DFT results

Q: What does r2SCAN give for an O atom (bonded to 2 In and 2 Zn; 2.65 Å from the defect) at an O vacancy (charge 0; the missing O was bonded to 2 In and 1 Zn; nearest metals In at 1.7 Å, Zn at 1.8 Å, In at 1.9 Å, In at 3.3 Å and Zn at 3.3 Å) in amorphous multicomponent oxide with In, Ga and Zn cations in a mole ratio of 3:1:1 (remark: not checked against measurements; a learned potential made the glass; it may ionize in a larger cell; includes a lasting rearrangement of the glass; with the core hole its sign may differ)?
A: The initial-state contribution to the O 1s binding energy shift from the average over O atoms in the defect-free film is -0.06 eV and the defect-induced initial-state shift in the O 1s binding energy of the same atom is 0.08 eV.

Q: What does optB86b-vdW on r2SCAN geometries give for Ni migration by the vacancy mechanism in HfN [Fm-3m] (on N's site, paired with a vacancy of N, rich limits set by the pure elements or spontaneous vacancies, ignoring other compounds) (remark: the same calculation in r2SCAN missed its lab check; diffusion in real samples may be far faster)?
A: The diffusion activation energy at the equilibrium vacancy concentration under Hf-rich conditions is 3.03 eV and the diffusion activation energy at the equilibrium vacancy concentration under N-rich conditions is 4.69 eV.

Task: estimate the rev-vdW-DF2 result for the reaction NH* → H* + N* on Si-terminated ZrSi2(021) (axes c < a < b) (remark: this method missed its lab check).
Answer: activation energy from the adsorbed reactant 1.42 eV

Task: estimate the r2SCAN result for an O atom (bonded to 2 In and 1 Ga; 3.35 Å from the defect) at interstitial H (charge -1; as a hydroxyl; nearest metals Zn at 2.6 Å, Ga at 2.7 Å, In at 2.7 Å, Zn at 2.8 Å and Ga at 2.8 Å) in amorphous InGaZnO4 (remark: such values missed their lab check; a learned potential made the glass; metals trap two of the electrons, and in HSE06 such forms are almost never as stable as charge +1).
Answer: C_Q(¹⁷O) 4.83 MHz and η (EFG) 0.41